Calculated properties

OH/H-terminated Si(100)-(2×1) (one of each per dimer, all OH on the same side of the dimer row), C atom (in C9H24HfN3; bonded to 3 H and C; one of 3 alike) of the adsorbed product of the step O-H* + Hf(NEtMe)4 → O-Hf(NEtMe)3* + HNEtMe, coverage 0.85 per nm² / HSE06 ΔSCF on r²SCAN+rVV10 geometries (remark: not checked against measurements; the product may have lower forms) / C 1s XPS chemical shift with respect to C bonded to 3 H and one C in gaseous tetrakis(ethylmethylamido)hafnium -0.73 eV
gas-phase dissociative ionization e⁻ + SiMe(SH) → SiMe⁺ + SH + 2 e⁻ / CCSD(T)//ωB97X-D3(BJ) (remark: not checked against measurements) / minimum energy thermochemically required for the reaction at 0 K 10.78 eV
MoO2 adsorbed on Si-terminated tetragonal MoSi2(112) / rev-vdW-DF2 (remark: this method missed its lab check on binding energies) / G_ads (harmonic), 10 Pa, 200 °C -4.61 eV / G_ads (harmonic), 10 Pa, 300 °C -4.32 eV / G_ads (harmonic), 10 Pa, 400 °C -4.03 eV
gaseous HfCl4, name: hafnium tetrachloride / PBE0-D3(BJ)//ωB97X-D3(BJ) (remark: not checked against measurements) / ionization energy without geometry relaxation 11.47 eV / AIE 11.23 eV / E(neutral) − E(anion) with both at the neutral equilibrium geometry 0.54 eV / adiabatic electron affinity EA_ad 1.12 eV / vertical photodetachment energy of the anion 2.31 eV